Calculations on a Mg₃Tm(111) slab (Pm3̄m) (5.4 Å thick film) with PBEsol yield a mean distance to the nearest neighbour of 3.209 Å, a distance between the film's outermost nuclei of 2.740 Å and a shortest distance between two atoms of 3.206 Å.
With PBEsol, we obtain for a HgTe(100) slab (I4̄m2) (5.9 Å thick film) a surface energy of 0.17 J/m2.
With WC, we obtain for the (001) surface of WMo2Si6 (C222) (6.6 Å film) a work function of 4.56 eV.
Calculations on a cubic CoSe₂(001) slab (5.8 Å thick film) with PBE yield a largest spin moment on one atom of 0.890 μB.
Calculations on nitrogen at the carbon position (NC) (next to 1 Si and 3 Ti) in TiSi₂C₃ (P6₃mc) (x_N = 16.7%) with r2SCAN (remark: doubtful: the moment doesn't fit the electron count, so bands are partly filled on this k-mesh) yield a net spin moment of the cell of 0.756 μB and a largest spin moment on one atom of 0.503 μB.
With PBE, we obtain for a neutral fluorine interstitial defect (Fᵢ) in Li₂MgMn₃O₈ (R3̄m) (cell size N_atoms = 28) a net spin moment of the cell of 17 μB and a largest spin moment on one atom of 2.400 μB.
Calculations on W₅S₆Se₄ (Cm) with PET-OMAD-S+D3(BJ) (machine-learned potential) (remark: without LO-TO splitting) yield a highest zone-center phonon of 419 cm-1.
Calculations on the (100) surface of WGe2 (I4/mmm) (14.9 Å film) with r2SCAN yield a surface energy of 2.07 J/m2.